formula, symmetry, case, theory, remark, result, experimental value
Rb₂CaCl₂I₂, No. 139, -, r2SCAN+SOC, doubtful: it includes the strain energy of another functional's geometry, formation energy from the elements -2.24 eV per atom, -
SrMgCu₁₀, No. 47, -, DFT-PBEsol, -, mean density of states in a window of roughly ±0.4 eV centred on EF 0.334 states/eV per atom, -
InGa₂Al₂P₅, No. 119, "tin atom occupying a gallium lattice site (SnGa), 1 in 6", DFT-HSE06, -, calculated max. energy gap near EF 1.834 eV; calculated electronic gap between occupied and empty levels 0.000 eV, -
RuAgCu₂, -, "(112̄0) thin film, about 8 Å thick, with Pt for the outermost Ag", HISS, -, mean density of states in a window of roughly ±0.2 eV centred on EF 0.322 states/eV per atom, -
TaNbN, No. 8, -, DFT-r2SCAN, -, cell length a 5.299 Å; b-axis length 9.180 Å; unit-cell parameter c 4.957 Å; angle between the a and c axes of the conventional cell 90.01 degrees, -
Hf2TiGeO8, P2/m, "neutral F interstitial, 24-atom cell, from the pure elements", DFT-PBEsol, -, E_form 1.30 eV, -
Mg₇Sn, No. 139, -, TPSS, -, mean density of states in a window of roughly ±0.4 eV centred on EF 0.393 states/eV per atom, -
Ruddlesden-Popper SrGd₂Al₂O₇, -, "neutral vacant oxygen site (VO) (site 2 of 3), 48-atom cell", DFT-r2SCAN, -, total spin magnetic moment of the cell 56 Bohr magnetons; maximum spin magnetic moment on a single atom 6.963 Bohr magnetons, -
CsGaBiH(112̄0) surface, No. 156, 6.8 Å film, AM05, -, conduction band minimum below the vacuum level 2.11 eV, -
Mo₃Al₄, No. 139, -, DFT-r2SCAN, -, calculated electronic band gap 0.00 eV, -
cobalt metal(0001) surface, No. 191, 10.4 Å film, DFT-HSE06, "doubtful: the run may have ended in a false, metastable or unconverged electronic or spin state", workfunction 4.08 eV, "Co (P63/mmc): work function 5.2 eV (single crystal, (0001) face, angle-resolved photoemission)"
In₄S₂Se₃Te, No. 6, "freestanding sheet, 2 layers", DFT (LDA), doubtful, workfunction 5.81 eV, -
MgScAu₂(110) surface, No. 225, 14.0 Å film, PET-OMat-S (machine-learned potential), -, specific surface energy 1.01 J/m², -
LiCrCoIO₆, No. 146, -, DFT-PBEsol, -, calculated density 5.631 g/cm3; average distance from each atom to its closest neighbor 1.954 Å; cell length a 5.188 Å; unit-cell parameter c 12.93 Å; average distance between Co and its 6 nearest neighbours 1.918 Å; average distance between Cr and its 6 nearest neighbours 1.955 Å, -
trirutile-type MgBi₂O₆(001) surface, -, 9.8 Å film, DFT-PBEsol, -, specific surface energy 1.63 J/m², -
chalcopyrite magnesium germanium diphosphide, -, "tin atom occupying a phosphorus lattice site (SnP), 1 in 16", DFT-r2SCAN, -, substitution energy E_sub 2.00 eV, -
RhPdNiAl, No. 216, "zinc atom occupying a nickel lattice site (ZnNi), 1 in 8", TASK, doubtful, total spin magnetic moment of the cell 6.386 Bohr magnetons, -
KZrSe₂F(010) surface, No. 11, 3.8 Å film, DFT (LDA), -, E_vac − E_VBM 6.00 eV, -
ScZrTaO₆(100) surface, No. 102, 9.6 Å film, DFT (LDA), doubtful: it includes the strain energy of another functional's geometry, specific surface energy 1.41 J/m², -
Ga₆NSbP₂As₂, No. 6, -, SOGGA, doubtful: it includes the strain energy of another functional's geometry, mixing energy relative to Ga₆NP₃As₂ and Ga₆NSb₃As₂ in the Pm structure 19.62 meV atom⁻¹, -
Ti₃AgS₆, No. 148, -, r2SCAN+D3(BJ)-ATM, -, mean density of states in a window of roughly ±0.2 eV centred on EF 0.422 states/eV per atom, -
HfZr₄Se₁₀, No. 12, "freestanding sheet, 2 layers", rVV10, -, direction-averaged hole mass mh (harmonic mean) 0.185 mₑ, -
Sb₃Te₂, No. 166, "neutral vacant antimony site (VSb) (6-fold site), 65-atom cell, Te-rich", MACE-MPA-0 (machine-learned potential), doubtful: it relaxed to a cell whose proportions differ from the given one's by over 8%, E_form 0.98 eV, -
Y2Co2In, P4/mbm, -, DFT-PBEsol, doubtful, magnetization M 0.14 μ_B/atom, -
TiW₂AgAl₅(010) surface, No. 42, 20.2 Å film, DFT-PBEsol, -, specific surface energy 1.83 J/m², -
CsRb₃F₈, No. 71, -, DFT-HSE06, -, formation energy from the elements -1.49 eV per atom, -
Ti₂IrRh, No. 63, -, DFT-r2SCAN, -, cell length a 3.036 Å; b-axis length 18.94 Å; unit-cell parameter c 4.244 Å; calculated density 10.64 g/cm3; average distance from each atom to its closest neighbor 2.563 Å; shortest interatomic distance d_min 2.543 Å, -
CaMg₂Cu₄, -, "(100) thin film, about 8 Å thick (on the ordered crystal's own axes), with Au for the outermost Cu", DFT-PBEsol, doubtful, mean density of states in a window of roughly ±0.2 eV centred on EF 0.326 states/eV per atom, -
SrP4, P21/c, "neutral P vacancy (3-fold site), 30-atom cell, P-rich", DFT-HSE06, doubtful: it includes the strain energy of another functional's geometry, E_form 1.58 eV, -
CuVO₃(010) surface, No. 8, 6.3 Å film, DFT-r2SCAN, doubtful: it includes the strain energy of another functional's geometry, specific surface energy 0.91 J/m², -
Zr3TiNi4Ge4, P-43m, -, DFT-r2SCAN, -, me* 0.75 mₑ, -
Nb4SbSe8, F-43m, "(001) surface, 15.8 Å film", optB88-vdW, doubtful: it includes the strain energy of another functional's geometry, specific surface energy 0.41 J/m², -